Compound, Space group, Functional, Result
Ag1 Cl6 K1 Tc1, "P-31c, no. 163", r²SCAN+rVV10, electron density-of-states effective mass 8.6 m₀; conduction band effective density of states Nc at 300 K 6.3e+20 cm⁻³; energy distance to the next-lowest conduction band with the same spin orientation 0.00 eV; hole density-of-states effective mass 25 m₀; NV (300 K) 3.2e+21 cm⁻³; splitting between the top valence band and the next same-spin band 0.00 eV
paraelectric hexagonal YMnO3, P63/mmc, r²SCAN+U, electron density-of-states effective mass 1.8 m₀; conduction band effective density of states Nc at 300 K 5.9e+19 cm⁻³; energy distance to the next-lowest conduction band with the same spin orientation 0.00 eV; mh 1.1 m₀; hole density-of-states effective mass 2.1 m₀; NV (300 K) 7.4e+19 cm⁻³
Co1 Rb1 Se3 Ti1, "P2_1/m, no. 11", r2SCAN, electron density-of-states effective mass 2.0 m₀; conduction band effective density of states Nc at 300 K 6.9e+19 cm⁻³; energy distance to the next-lowest conduction band with the same spin orientation 0.06 eV; mh 2.4 m₀; hole density-of-states effective mass 5.6 m₀; NV (300 K) 3.3e+20 cm⁻³
Cu2 O9 Rh1 Sr3, "P-3m1, no. 164", r2SCAN, electron density-of-states effective mass 1.9 m₀; conduction band effective density of states Nc at 300 K 6.5e+19 cm⁻³; energy distance to the next-lowest conduction band with the same spin orientation 0.26 eV; mh 3.8 m₀; hole density-of-states effective mass 4.6 m₀; NV (300 K) 2.5e+20 cm⁻³
Ca1 Fe1 Ni1 O9 P2, "Pnma, no. 62", r²SCAN+U, electron density-of-states effective mass 3.0 m₀; conduction band effective density of states Nc at 300 K 1.3e+20 cm⁻³; energy distance to the next-lowest conduction band with the same spin orientation 0.00 eV; opposite-spin CB edge relative to the overall CB minimum 1.75 eV; mh 8.0 m₀; hole density-of-states effective mass 8.9 m₀
Li1 O8 Pa2 Ta1, "Cmmm, no. 65", r2SCAN, electron density-of-states effective mass 5.4 m₀; conduction band effective density of states Nc at 300 K 3.1e+20 cm⁻³; energy separation between the two lowest conduction bands 0.00 eV; mh 1.9 m₀; hole density-of-states effective mass 5.1 m₀; NV (300 K) 2.9e+20 cm⁻³
Mn1 S5 Zn4, "Cm, no. 8", r2SCAN, electron density-of-states effective mass 0.27 m₀; conduction band effective density of states Nc at 300 K 3.5e+18 cm⁻³; energy distance to the next-lowest conduction band with the same spin orientation 0.34 eV; mh 1.2 m₀; hole density-of-states effective mass 1.8 m₀; NV (300 K) 6.2e+19 cm⁻³
Cr1 Cu1 S4 Zr1, "P2, no. 3", r2SCAN, electron density-of-states effective mass 1.6 m₀; conduction band effective density of states Nc at 300 K 4.9e+19 cm⁻³; energy distance to the next-lowest conduction band with the same spin orientation 0.06 eV; mh 1.2 m₀; hole density-of-states effective mass 2.0 m₀; NV (300 K) 7.4e+19 cm⁻³